First-principles data

At the derived from our DFT code (r2SCAN) and from the RPA on the volume (on r2SCAN's orbitals) level, Li6Zr2O7 in C2/c shows a shrinkage by the RPA of 0.2 %. At the derived from our DFT code (r2SCAN) and from the RPA on the volume (on r2SCAN's orbitals) level, AgGa2Te3I in P1 shows a shrinkage by the RPA of 3.4 %. At the derived from VASP (r2SCAN) and from the RPA on the volume (on r2SCAN's orbitals) level, SrAg4Sb2 in R-3m shows a shrinkage by the RPA of 3.2 %. At the derived from our DFT code (r2SCAN) and from the RPA on the volume (on r2SCAN's orbitals) level, Ca3Ag2Zn2P4 in P-3m1 shows a shrinkage by the RPA of -0.2 %. At the derived from VASP (r2SCAN) and from the RPA on the volume (on r2SCAN's orbitals) level, ScAgGe in P-62m shows a shrinkage by the RPA of 1.4 %. At the derived from our DFT code (r2SCAN) and from the RPA on the volume (on r2SCAN's orbitals) level, Ag3ZrTe4 in Pm, monoclinic shows a shrinkage by the RPA of 3.3 %. According to derived from our DFT code (r2SCAN) and from the RPA on the volume (on r2SCAN's orbitals), B3 beryllium telluride has a shrinkage by the RPA of 1.5 %. At the derived from our DFT code (r2SCAN) and from the RPA on the volume (on r2SCAN's orbitals) level, Cu2MgSiTeSe3 in Cm, monoclinic shows a shrinkage by the RPA of 0.1 %. At the derived from VASP (r2SCAN) and from the RPA on the volume (on r2SCAN's orbitals) level, LaMgAg in P-62m shows a shrinkage by the RPA of 2.4 %. According to derived from our DFT code (r2SCAN) and from the RPA on the volume (on PBEsol's orbitals), Na2Al2TeS3 in C2, monoclinic has a shrinkage by the RPA of 0.8 %. At the derived from our DFT code (r2SCAN) and from the RPA on the volume (on r2SCAN's orbitals) level, silver lead pyrophosphate in P-1, triclinic shows a shrinkage by the RPA of 0.0 %. According to derived from our DFT code (r2SCAN) and from the RPA on the volume (on r2SCAN's orbitals), lithium metagermanate in Cmc21, orthorhombic has a shrinkage by the RPA of 0.2 %.